FeLi₄NbO₁₂Te₂ [P1]
functional: r2SCAN+U shifted to the HSE06 gap
n (E ∥ a, λ = 589 nm): 2.12
n at 589 nm along the indicatrix axis 36° from the crystallographic c axis: 2.12
refractive index at 589 nm in a direction 32° from the b axis: 2.16

K2IrBr4F2 [C2/m]
functional: r2SCAN+rVV10 shifted to the HSE06 gap
n at 589 nm along the indicatrix axis 9° from the crystallographic c axis: 1.87
RI at 589 nm (along b): 2.01
refractive index n for 589 nm light polarised nearly normal to the b–c plane: 4.23

K₃LaP₂S₈ [P2₁/c]
functional: r2SCAN+rVV10 shifted to the HSE06 gap
RI at 589 nm (along b): 2.14
n at 589 nm along the indicatrix axis 27° from the crystallographic c axis: 2.16
index of refraction at 589 nm along a principal axis tilted 26° from a: 2.17

AsFrPb [R3m]
functional: r2SCAN+rVV10 shifted to the HSE06 gap
n_⊥c (λ = 589 nm): 3.95
index of refraction for c-polarized light (589 nm): 3.15

Ca₂Se₆Tl₃U [C2/m]
functional: r2SCAN+rVV10 shifted to the HSE06 gap
refractive index at 589 nm in a direction 19° from the b axis: 3.19
index of refraction at 589 nm along a principal axis tilted 22° from a: 3.24
n at 589 nm along the indicatrix axis 29° from the crystallographic c axis: 3.42

O₉P₃Sn [P312]
functional: r2SCAN shifted to the HSE06 gap
n_⊥c (λ = 589 nm): 1.56
index of refraction for c-polarized light (589 nm): 1.62

KHC₅O₄S₂ [P2₁/c]
functional: r2SCAN+rVV10 shifted to the HSE06 gap
RI at 589 nm (along b): 1.75
n at 589 nm along the indicatrix axis 13° from the crystallographic c axis: 1.99
index of refraction at 589 nm along a principal axis tilted 32° from a: 2.10

aluminum rubidium sulfate [C2/m]
functional: r2SCAN shifted to the HSE06 gap
n (E ∥ a, λ = 589 nm): 1.55
RI at 589 nm (along b): 1.55
RI (λ = 589 nm, ⊥ ab plane): 1.57

O₆Pb₃Te [R-3]
functional: r2SCAN shifted to the HSE06 gap
n_⊥c (λ = 589 nm): 2.35
index of refraction for c-polarized light (589 nm): 2.32

Cl₂Cs₂I₄U [C2/m]
functional: r2SCAN+U shifted to the HSE06 gap
n at 589 nm along the indicatrix axis 48° from the crystallographic c axis: 1.86
index of refraction at 589 nm along a principal axis tilted 40° from a: 1.96
RI at 589 nm (along b): 1.98

orthorhombic thallium monoiodide
functional: r2SCAN shifted to the HSE06 gap+SOC
n (E ∥ a, λ = 589 nm): 2.93
RI at 589 nm (along b): 3.01
index of refraction for c-polarized light (589 nm): 3.12
measured: refractive index = 2.78 (at 550 nm), refractive index = 2.78 (at 589 nm, 298 K)

Mg₂PSe [Cm]
functional: r2SCAN shifted to the HSE06 gap
RI at 589 nm (along b): 2.41
index of refraction at 589 nm along a principal axis tilted 17° from a: 2.48
n at 589 nm along the indicatrix axis 28° from the crystallographic c axis: 2.65

I₃In₂K [I4/mmm]
functional: r2SCAN+rVV10 shifted to the HSE06 gap
n_⊥c (λ = 589 nm): 2.96
index of refraction for c-polarized light (589 nm): 2.55

Sc2I2Cl [C2/m]
functional: r2SCAN+rVV10 shifted to the HSE06 gap
refractive index (589 nm, nearly ⊥ ab plane): 1.78
RI at 589 nm (along b): 2.06
index of refraction at 589 nm along a principal axis tilted 9° from a: 2.27

NaS₄SrV [P2₁/m]
functional: r2SCAN shifted to the HSE06 gap
index of refraction at 589 nm along a principal axis tilted 18° from a: 2.68
RI at 589 nm (along b): 2.77
n at 589 nm along the indicatrix axis 37° from the crystallographic c axis: 2.82

barium platinate [C2/m]
functional: r2SCAN shifted to the HSE06 gap
RI at 589 nm (along b): 2.15
refractive index n for 589 nm light polarised nearly normal to the b–c plane: 2.15
n at 589 nm along the indicatrix axis 4° from the crystallographic c axis: 2.45